| compound | case | functional | closest C-Ir approach [Å] | Bader-analysis charge state of the carbon solute (negative = electrons gained) [e] | Voronoi volume of the C solute [Å³] |
|---|---|---|---|---|---|
| fcc Ir Σ27 (1 4̄ 1)/(1̄1 4̄ 5) asymmetric grain boundary (θ = 35.4°) with interstitial C | site ranked 1 of 148 from the most stable by a learned potential, 1.06 solute atoms per nm² | DFT-r2SCAN | 1.94 | -0.51 | 12.5 |